Calculated properties

Formula  Space group  Method  Result
YMg5Sn6  C2/m  r2SCAN  mean net atomic charge of Y from Bader analysis 1.49 e; mean net atomic charge of Mg from Bader analysis 1.47 e; mean net atomic charge of Sn from Bader analysis -1.48 e
Zr3V2Ga3  P63/mcm  r2SCAN  E_f -0.5 eV per atom
intermetallic CaZnGa  P63/mmc  r2SCAN  ε2^inter(3 eV) 7.3; ε2^inter(5 eV) 5.1
α-LiUO2(AsO4)  P-1  r2SCAN  stiffness coefficient c24 -17.5 GPa; stiffness coefficient c25 6.1 GPa; stiffness coefficient c26 3.0 GPa; stiffness coefficient c34 -18.4 GPa; stiffness coefficient c35 13.2 GPa; stiffness coefficient c36 2.2 GPa
Zr2TiNi2  P4/mbm  r2SCAN  ⟨V_Bader⟩(Zr) 15.0 Å³; ⟨V_Bader⟩(Ti) 15.1 Å³; ⟨V_Bader⟩(Ni) 19.2 Å³
intermetallic Sc7Al3  Immm  r2SCAN  E_f -0.3 eV per atom
intermetallic TaIrZn  P-62m  r2SCAN  bulk modulus B 234 GPa
MnGa2I8 (manganese gallium iodide)  C2/m  r2SCAN+U+rVV10  hole eff. mass (b direction) 2.4 m_0; effective mass of holes at an angle of 20° to [10−1] 4.9 m_0; effective mass of holes at an angle of 20° to [101] 8.0 m_0